Q: What does HSE06 on r2SCAN geometries give for an O atom (neighbours Ga at 1.83 Å (which has 4 O), Zn at 1.97 Å (5 O), Ga at 2.00 Å (4 O); 2.43 Å from the defect) at interstitial H (charge -1; as H on metal; nearest metals Ga at 1.6 Å, Ga at 2.6 Å, In at 2.7 Å, Zn at 2.9 Å and Ga at 3.0 Å) in a-InGaZnO4 (remark: such values missed their lab check; a learned potential made the glass; usually not the lowest form at this charge)?
A: The ¹⁷O C_Q is 5.15 MHz and the asymmetry η_Q of the quadrupole coupling tensor is 0.62.